Calculated properties

Within HSE03, PbHfSrBaO₆ in Pmm2, No. 25 is found to have a computed energy gap of 2.58 eV.